GeSiO4 (C2221), neutral Si-on-Ge antisite, 24-atom cell, from the pure elements
functional: PBEsol
remark: doubtful
formation energy: -3.65 eV

M-type lutetium tantalate (C2/c), neutral O vacancy (4-fold site), 24-atom cell, chemical potentials of the pure elements
functional: PBEsol
remark: doubtful: it includes the strain energy of another functional's geometry
formation energy: 6.44 eV

wurtzite zinc(II) selenide, neutral Cu at an interstitial site, 36-atom cell, Se-rich growth conditions
functional: SevenNet-0 (machine-learned potential)
formation energy: 1.19 eV

GeSb2S4 (R3m), neutral S vacancy (site 2 of 4), 28-atom cell, from the pure elements
functional: rev-vdW-DF2
formation energy: 1.49 eV

hexagonal diamond Si (P63/mmc), neutral H interstitial, 36-atom cell, from the pure elements
functional: LDA
remark: doubtful: it includes the strain energy of another functional's geometry
formation energy: 1.15 eV

rock-salt magnesia, neutral native O interstitial, 54-atom cell, Mg-rich growth conditions
functional: PET-MAD-S 1.6 (machine-learned potential)
formation energy: 8.65 eV

CdHgSeTe (P3m1), neutral Te vacancy, 36-atom cell, chemical potentials of the pure elements
functional: PET-OMat-S+D3(BJ) (machine-learned potential)
formation energy: 1.35 eV

seifertite (silicon dioxide) (Pbcn), neutral Si vacancy, 24-atom cell, Si-rich growth conditions
functional: PET-OMat-S (machine-learned potential)
formation energy: 12.91 eV